Rh1 Ti2 [No. 139], J ∥ [010] on (100), single crystal, Fuchs-Sondheimer-type diffuse surfaces with p = 0
functional: r²SCAN + a Boltzmann size-effect model
remark: not checked against measurements; its bulk resistivity comes from a calculation that missed its lab check
thin-film resistivity at 295 K and 5 nm thickness: 27.2 micro-ohm cm
thin-film resistivity at 295 K and 10 nm thickness: 17.8 micro-ohm cm
thin-film resistivity at 295 K and 20 nm thickness: 12.8 micro-ohm cm

free-standing HfO₂ slab (parent phase: tetragonal P42/nmc, orientation: (101), cation layers: 5), indices based on a 3.6 × 3.6 × 5.2 Å unit cell, F substituted for 1 O per 45 Å² on each face, 2 F per O removed
functional: PBEsol on r²SCAN+rVV10 geometries
remark: not checked against measurements
E(parent bulk) − E(monoclinic P21/c bulk): 134.8 meV per cation

a-InGaZnO₄, O atom (neighbours Ga at 1.86 Å (which has 4 O), Zn at 2.02 Å (4 O), In at 2.19 Å (5 O), In at 2.26 Å (6 O); 2.57 Å from the defect) at an O vacancy (charge 0; the missing O was bonded to 2 In, 1 Ga and 1 Zn; nearest metals In at 2.1 Å, Zn at 2.2 Å, In at 2.3 Å, Ga at 2.4 Å and Zn at 3.3 Å), broadening = 1 eV, energy calibrated to expt. ZnO peak
functional: LAK with a full core hole on r²SCAN geometries
remark: such values missed their lab check; a learned potential made the glass
O K-edge absorption threshold (taken at a cross-section of 0.25 Mb): 532.09 eV
O K-edge XAS intensity-weighted average energy (IWAE, 528–548 eV): 538.59 eV
1st peak energy in O K-XANES (of 3 peaks): 533.3 eV
O K-edge photoabsorption peak location (no. 2 of 3): 534.8 eV
position of the 3rd of 3 oxygen K-edge X-ray absorption peaks: 539.1 eV

clean Mo(110), Mo(CO)6 adsorbed on a full inhibitor layer of pyridine (bound by pyridine → C5H4N* + ½ H2; 4.6 per nm²), less one molecule per cell,, 1.54 nm² slab cell, gas phase at 10 Pa
functional: transition-state theory on rev-vdW-DF2//r²SCAN+rVV10
remark: not checked against measurements; it binds more strongly between the inhibitors; with estimated vibrations
base-10 logarithm of the equilibrium fractional coverage of the intact adsorbate at 250 °C, without reactions: -10.0

the reaction SiH4* + Br* → SiH3* + HBr* on Si-terminated Mo3Si(110)
functional: r²SCAN+rVV10//rev-vdW-DF2
remark: the same calculation in rev-vdW-DF2 missed its lab check
activation barrier from reactants adsorbed at infinite separation: 1.56 eV

alpha-quartz silica, substitutional Cr on the Si site (Cr_Si), net spin moment: 1 μB for charge +1, 2 μB for charge 0
functional: HISS
remark: such values missed their lab check
relaxation energy in charge state +1, from the equilibrium geometry of charge state 0: 1.20 eV
SHR in charge state +1, from the geometry of charge state 0: 18
effective phonon frequency ħΩ for charge state +1 in the +1/0 configuration coordinate diagram: 57 meV
relaxation energy in charge state 0, from the equilibrium geometry of charge state +1: 1.27 eV
SHR in charge state 0, from the geometry of charge state +1: 19
effective phonon frequency ħΩ for charge state 0 in the +1/0 configuration coordinate diagram: 58 meV

gas-phase reaction Mo(CO)⁻ → Mo⁻ + CO
functional: ωB97M-V//ωB97X-D3(BJ)
remark: not checked against measurements; a ground state's spin is unsure; spin-contaminated
D(0 K): 0.53 eV

decomposition of adsorbed Co(CO)₃(NO) to adsorbed Co(CO)₂(NO) and adsorbed CO on Al/Co-terminated CoAl(110)
functional: harmonic transition-state theory on optB88-vdW//rev-vdW-DF2
remark: the same calculation in rev-vdW-DF2 missed its lab check on barriers
log10 kf(200 °C) in s⁻¹: 9.6
log10 kf(300 °C) in s⁻¹: 10.0
log10 kf(400 °C) in s⁻¹: 10.3
log10 of the reverse rate constant in s⁻¹ at 300 °C, per site at unit coverages: -1.5
common logarithm of the reaction probability per molecule striking the surface from the gas at 300 °C: 0.0

ligand substitution reaction [Cr(H₂O)₆]³⁺ + C₂H₃N₃ → [Cr(C₂H₃N₃)(H₂O)₅]³⁺ + H₂O in water, ligand, in any protonation state: 1,2,4-triazole
functional: ωB97M-V/SMD//B3LYP-D4 with 12 explicit outer waters
remark: this method missed its lab check; the method's mean absolute error on like measurements is 1.8 log units
log₁₀ K_bind (25 °C): 3.9
ΔG°_rxn(25 °C): -22.5 kJ/mol

zircon-type ZrSiO₄, substitutional Gd on the Zr site (Gd_Zr), chemical potentials referenced to the elemental phases
functional: r²SCAN with HSE06 band edges
remark: the guest's 4f shell is frozen; not checked against measurements
midgap formation energy: 0.86 eV
defect charge state q (EF at midgap): -1 e

tetragonal P42/nmc Hf₀.₅Zr₀.₅O₂ with Ti substituting 6.25% of the cations, epitaxially strained to the (001) plane of the polar phase at +1% biaxial strain, in its own lowest-energy orientation, single Hf₁₅Zr₁₅Ti₂O₆₄ SQS
functional: r²SCAN+rVV10
remark: the tetragonal cell is distorted, and is tetragonal only on average
effective coordination number of O: 3.1
mean bond distance of O to its bonded neighbours: 2.111 Å

ABC-type thermal ALD of Ni₂Si (A = NiCl₂, B = Si₂Cl₆, C = H₂) on the Ni-terminated δ-Ni₂Si(100) surface in the b < a < c cell setting, doses: 10 Pa for 2 s then 100 Pa for 10 s then 100 Pa for 10 s, with 5 s purges
functional: a mean-field microkinetic model on rev-vdW-DF2 (worse than guessing on published processes)
remark: this model missed its lab check; growth from the precursor alone may be false; unlimited, CVD-like growth from an endless supply of gas; the amount may depend on the film's assumed reach
net growth per cycle (GPC) of Ni at 400 °C: 42 atoms/nm²
net growth per cycle (GPC) of Si at 400 °C: 21 atoms/nm²

wurtzite CdSe [P63mc], interstitial Mg
functional: DD-RSH-CAM
Mg–Se nearest-neighbour bond length for charge +2: 2.73 Å

gas-phase conversion of WCl₅ to W(CH₃O)Cl₄ via protonolysis by CH₃OH with release of HCl
functional: ωB97M-V//ωB97X-D3(BJ)
remark: this method missed its lab check on transition metals' reaction enthalpies; strong spin-orbit coupling is left out
ΔHr(T = 298 K): -49.3 kJ/mol
Gibbs free energy of the products relative to the reactants at 100 °C and 1 bar: -47.3 kJ/mol
Gibbs free energy of the products relative to the reactants at 200 °C and 1 bar: -46.6 kJ/mol
Gibbs free energy of the products relative to the reactants at 300 °C and 1 bar: -46.0 kJ/mol
Gibbs free energy of the products relative to the reactants at 400 °C and 1 bar: -45.5 kJ/mol

diamond cubic Si [Fd-3m], Au on Si's site next to interstitial O, charge 0, spin 1/2, about Cs symmetry, nucleus: Si with 4 Si at 2.33 to 2.36 Å, 4.72 Å from the atom with the most spin, mean of 2 alike
functional: hybrid DFT (HSE06)
remark: the isotropic part lacks core polarization
isotropic hyperfine interaction with the ²⁹Si nucleus: -9.97 MHz
²⁹Si anisotropic HFCC A_aniso (A∥ = A_iso + 2A_aniso): -2.43 MHz

cubic dysprosium oxide, substitutional Cl on the O site (Cl_O)
functional: hybrid DFT (HSE06)
remark: a lower state may be missing; a charge may not be stable; a further charge may be stable; this method missed its lab check
lower limit of the stable charge states: -1 e

gaseous VO2F⁻, doublet, anion of: fluorodioxovanadium
functional: ωB97X-D3(BJ)
net atomic charge of vanadium in the Hirshfeld scheme: 0.38 e
Hirshfeld charge on each O atom: -0.51 e
net atomic charge of fluorine in the Hirshfeld scheme: -0.35 e
V Hirshfeld spin population: 1.03
Hirshfeld spin on each O: -0.02
F Hirshfeld spin population: 0.01

magnesium oxide, substitutional N on the O site (N_O), electrically neutral, paramagnetic with 1 unpaired e⁻
functional: DFT (PBEsol)
remark: sensitive to a small gap between the defect's levels
stretching force constant between nitrogen and each of its 4 nearest magnesium atoms: 3.2 eV/Å²
radial spring constant between nitrogen and the 5th to 6th closest magnesium atoms: 2.7 eV/Å²

Cl on O's site in amorphous Ga-Zn oxide (Ga:Zn = 1:1), charge +1, as a chloride ion, with Cl bonded to Ga at 2.26 Å, Zn at 2.33 Å
functional: DFT (r2SCAN)
remark: a learned potential made the glass
highest harmonic vibrational frequency of the defect atoms (host fixed): 316 cm^-1
AIM charge q(Cl) of that atom: -0.65 e

clean Cu(100), ordered monolayer of the thiol C2H6S (R-SH → RS* + ½ H2, R = ethyl)
functional: rev-vdW-DF2
remark: this kind of calculation missed its lab check; without the metal adatoms that real thiolates bind
most stable coverage by energy per molecule (among 3.94, 4.51 and 5.26): 3.94 molecules/nm²

1T-PtS₂ monolayer, free-standing, with one top-side S point vacancy and one Ni atom, at its adsorption site for approach from above, sheet supercell of 47 atoms
functional: r²SCAN+rVV10
HOMO energy referenced to vacuum at the atom-bearing face: -6.38 eV
lowest unoccupied level relative to vacuum on the atom side: -4.61 eV

β-Si3N4(0001) with 6.0 NH2 and 6.0 NH per nm², reaction N-H* + BCl3 → N-BCl2* + HCl (first ligand exchange), 1.50 nm² cell
functional: HSE06-D3(BJ)//r²SCAN+rVV10
remark: not checked against measurements
ΔE_ads before reaction (negative if bound): -1.82 eV
energy change on going from the separated reactants to the separated products: -0.88 eV
product-complex energy relative to the separated reactants (products adsorbed, not yet desorbed): -1.09 eV
energy needed to release the adsorbed product into the gas phase: 0.21 eV

Pt adatom on freestanding monolayer buckled arsenene
functional: r²SCAN+rVV10
remark: the same atoms are lower as another defect; depends on the cell's size; not checked against measurements
binding energy of the free neutral atom to the sheet (positive if bound): 4.04 eV

oxygen interstitial near the heterointerface of an amorphous Al₂O₃ film on amorphous InGaZnO₄, within amorphous InGaZnO₄, 0.5 Å off interface 1, attached to 1 O in charge state q = +2, to 2 Ga and 1 Zn in charge state q = -2
functional: hybrid DFT (HSE06)
remark: one site in one model; this method missed its lab check; includes rebonding
vertical trap level ET − EV(a-InGaZnO₄) for charge +2 → +1: 2.80 eV
structural relaxation energy after vertical charging, q = +2 to q = +1: 1.70 eV
ΔQ = (Σ mi ΔR_i²)^½ between charge states +2 and +1: 5.8 amu^½ Å